DFT results

An O atom (neighbours Zn at 1.91 Å (which has 4 O), Zn at 1.96 Å (3 O), Zn at 2.00 Å (4 O), Zn at 2.14 Å (4 O); 2.91 Å from the defect) at an O vacancy (charge +2; the missing O was bonded to 3 Zn; nearest metals Zn at 1.8 Å, Zn at 1.9 Å, Ga at 3.0 Å, Ga at 3.1 Å and Ga at 3.2 Å) in amorphous Ga-Zn mixed oxide with a molar Ga-to-Zn ratio of 1:2 (broadening = 1 eV, energy calibrated to expt. ZnO peak) was studied in r2SCAN with a full core hole (remark: such values missed their lab check; a learned potential made the glass; includes a lasting rearrangement of the glass), where its O K-edge XAS peak position (5th of 5 peaks) equals 546.7 eV. initially bare ZrN(100), after replacing 1.2 N per nm² by 2 O each (0.84 nm² cell) was studied in r2SCAN+rVV10 (remark: from a provisional projection), where its mean ICOHP of the intact Zr–N back bonds before modification, for surface Zr bonded to 1 O of the added atoms equals -3.51 eV and its mean ICOHP per intact Zr–N back bond in the modified surface, surface Zr carrying 1 added O equals -3.74 eV. the reaction Al(C2H5)2(Cp)* → Al(C2H5)(Cp)* + C2H5* on Al-terminated RuAl(100) was studied in harmonic transition-state theory on r2SCAN+rVV10//rev-vdW-DF2 (remark: the same calculation in rev-vdW-DF2 missed its lab check on barriers; an adsorbate's ring lies on the surface, and has nearly left its metal), where its decadic logarithm of the forward rate coefficient in s⁻¹ at 200 °C equals 4.1, its decadic logarithm of the forward rate coefficient in s⁻¹ at 300 °C equals 5.7 and its decadic logarithm of the forward rate coefficient in s⁻¹ at 400 °C equals 6.8. Within rev-vdW-DF2, the elementary step RhCl(PF3)2* → RhCl(PF3)* + PF3* on Rh(111) at an B precoverage of 23.5 nm⁻² (1.57 nm² of surface per periodic cell) (remark: the layer has a lower arrangement that the search missed; the barrier may be far too high, as the path may not begin at the reactant's lowest pose; the surface itself rearranges; the search may have missed a lower arrangement of the layer) is found to have a TS Rh···P distance (bond cleavage) of 3.17 angstrom, a magnitude of the imaginary vibrational wavenumber at the saddle point, slab kept rigid of 46 cm^-1, a net QTAIM charge on the adsorbate in the transition state of -0.68 e and a ZPVE correction to the forward barrier height of -0.04 eV. Within DFT (r2SCAN), a Zn atom (bonded to 4 O at 1.98 to 2.14 Å) in amorphous In-Zn mixed oxide with a molar In-to-Zn ratio of 2:1 (undefected host, quenched structure no. 4) (remark: such values missed their lab check; a learned potential made the glass; the sign means little, as η is near 1) is found to have a C_Q (e²qQ/h) of ⁶⁷Zn of 18.3 MHz and an EFG tensor asymmetry of 0.96. Interstitial Ta in diamond cubic Si (Fd-3m) (charge +2, 3 unpaired electrons) was studied in DFT (r2SCAN), where its direction-independent on-site spring constant k of tantalum equals 15.7 eV/Å². Within transition-state theory on RPBE with r2SCAN+rVV10's prefactor, the isolated Zr adatom on Os(0001) at an A step (square microfacet) (remark: the same calculation in r2SCAN+rVV10 missed its lab check on barriers) is found to have a hop frequency per pathway on the terrace at 25 °C of 1.6e+06 s⁻¹, a hop frequency per pathway on the terrace at 100 °C of 2.9e+07 s⁻¹, a hop frequency per pathway on the terrace at 250 °C of 7.5e+08 s⁻¹ and a hop frequency per pathway on the terrace at 400 °C of 4.6e+09 s⁻¹. Within DFT (r2SCAN), an O atom (bonded to 2 Ga and 1 Zn; 4.00 Å from the defect) at interstitial H (charge -1; as a hydroxyl; nearest metals Zn at 2.3 Å, Zn at 2.4 Å, Ga at 2.6 Å, Zn at 2.9 Å and Ga at 2.9 Å) in amorphous Ga-Zn mixed oxide with a molar Ga-to-Zn ratio of 1:1 (remark: not checked against measurements; a learned potential made the glass; metals trap two of the electrons; includes a lasting rearrangement of the glass; without the cell's charged background, about 0.2 eV higher per unit of positive charge; with the core hole its sign may differ) is found to have an initial-state ΔBE(O 1s) vs. the O mean in the defect-free film of -0.28 eV and an initial-state chemical shift of the O 1s XPS binding energy from the same atom's defect-free value of 0.05 eV. A C atom (bonded to 3 C and Pt) of intact adsorbed Pt(MeCp)Me3 on a-Al$_2$O$_3$ with F coverage of 7.2 nm⁻² (surface concentration Γ = 0.90 nm⁻²) was studied in r2SCAN on r2SCAN+rVV10 geometries (remark: one small patch, and a learned potential made the glass; the surface is metastable, as it has a lower form), where its ground-state Bader charge of C equals -0.05 e, its atoms-in-molecules (AIM) charge on C with the core vacancy present and its charge counted equals -1.18 e and its gain in QTAIM electron population of the adsorbate due to the core hole (exaggerates the charge transfer) equals 0.07. Ge (Fd-3m) with V on 0.781% of the Ge sites (3.4×10²⁰ cm⁻³) (periodic array of neutral dopants, at the undoped r2SCAN lattice, no spin-orbit coupling, conduction band edge taken at L) was studied in TASK on r2SCAN geometries (remark: not checked against measurements), where its Fermi velocity relative to that of the undoped band, corrected for supercell zone folding equals 0.86, its Bloch character of the unfolded band at the Fermi energy equals 89 %, its fraction of the band's weight on vanadium at the Fermi surface equals 5.9 % and its host band weight on the substitution site before doping (at the Fermi surface) equals 0.8 %. Within r2SCAN with a full core hole, an O atom (neighbours Zn at 1.89 Å (which has 4 O), In at 2.03 Å (5 O), In at 2.12 Å (5 O)) in amorphous phase of In-Ga-Zn-O with 3:1:1 cation stoichiometry (pristine structure from quench run 5, 1 eV line broadening, absolute energy scale set by the measured peak of ZnO) (remark: not checked against measurements; a learned potential made the glass) is found to have an O K-edge XAS peak cross-section (1st of 3 peaks) of 0.60 Mb, an O K-edge XANES peak height (absolute cross section, 2nd of 3 peaks) of 0.90 Mb and an O K-edge absorption cross section at the 3rd of 3 peaks of 0.89 Mb. the CH$_2$C(C)C(CH$_3$)CO* + O* → CHC(C)C(CH$_3$)CO* + OH* step on the (10$\bar{1}$5) surface of Ru was studied in RPBE//rev-vdW-DF2 (remark: the barrier may be far too high, as the path may not begin at the reactant's lowest pose), where its activation energy E$_a$ (reference: reactants adsorbed separately) equals 2.11 eV. Ga substituting for Sn next to a S vacancy in free-standing monolayer 1T-SnS$_2$ was studied in hybrid DFT (HSE06) (remark: the defect holds the carrier little better than the perfect sheet does; such values missed their lab check), where its (2+/+) defect level above the top of the valence band equals -0.50 eV, its (2+/+) defect level below the bottom of the conduction band equals 3.03 eV and its ε(+2/+1) vs. vacuum equals -7.94 eV. Within HSE06 on r2SCAN geometries, an O atom (bonded to 1 In and 2 Ga at 1.85 to 2.12 Å) in amorphous In-Ga oxide (In:Ga = 1:5) (defect-free, quenched sample 7) (remark: such values missed their lab check; a learned potential made the glass) is found to have a C_Q(¹⁷O) of 5.85 MHz. the gas-phase reaction HfEt(OMe)3 → HfH(OMe)3 + C2H4 was studied in PBE0-D3(BJ) (remark: not checked against measurements), where its entropy of activation at 298 K and 1 bar (one step) equals -16 J/(mol K). a Se vacancy with added F near the interface of h-BN on monolayer WSe2 (z = 1.6 Å into the WSe$_2$ monolayer, with z = 0 at interface 1) was studied in TASK (remark: one site in one model; shallow levels aren't counted; includes a wider rearrangement of the stack), where its stable charge state with the Fermi level at the VBM of monolayer WSe$_2$ equals 1 e and its stable defect charge at E$_C$ − E$_F$ = 0 in 1L WSe$_2$ equals 0.00 e.